DFT results

HSE06 hybrid DFT predicts that a single H substituting for one O in amorphous In–Zn oxide of composition In:Zn = 1:5 (local coordination 4 Zn, mean of 6 sites) (remark: a learned potential made the glass; not checked against measurements; in r2SCAN it would probably ionise first at some sites) has a lowest elementary-step barrier for H leaving a metal to become a hydroxyl, charge +1 of 1.36 eV.
HSE06 (relaxed in HSE06) gives O interstitial in amorphous Ga-Zn-O (Ga:Zn = 5:1) (mean of the values at the individual sites) (remark: a learned potential made the glass; not checked against measurements; it may sooner change its charge at most sites; a lower hop is often missed) a lowest single-hop barrier (charge 0, the O-O bond passes to another pair of O) of 1.40 eV.
DD-PBE0 predicts that interstitial O in amorphous In-Ga-Zn-O with an In:Ga:Zn atomic ratio of 3:1:2 (mean of the values at the individual sites) (remark: a learned potential made the glass; not checked against measurements; it may sooner change its charge at some sites; a lower hop is often missed; the sites that gave a value needn't be typical) has a lowest single-hop barrier (charge -2, the spare oxide ion moves on) of 0.64 eV.
HISS predicts that interstitial H in amorphous In-Sn-Zn-O with an In:Sn:Zn atomic ratio of 3:1:2 (mean of the values at the individual sites) (remark: a learned potential made the glass; not checked against measurements; in r2SCAN it would probably ionise first at some sites; a larger cell would probably lower r2SCAN's barrier at some sites) has a lowest elementary-step migration energy of metal-bound H to another metal, charge -1 of 0.92 eV.
r2SCAN meta-GGA gives an O vacancy holding one H in amorphous In-Sn-Zn oxide (In:Sn:Zn = 4:1:1) (mean over sites) (remark: a learned potential made the glass; not checked against measurements; in r2SCAN it would probably ionise first at some sites) a lowest elementary-step migration energy of metal-bound H to another metal, charge +1 of 1.49 eV and a lowest elementary-step barrier for H leaving a metal to become a hydroxyl, charge +1 of 0.93 eV.
HSE06 (relaxed in HSE06) predicts that F interstitial in amorphous Ga-Zn-O (Ga:Zn = 1:1) (mean of the values at the individual sites) (remark: a learned potential made the glass; not checked against measurements; a lower hop is often missed; one hop doesn't show how mobile it is) has a minimum migration barrier for a single F hop in the -1 charge state of 1.05 eV.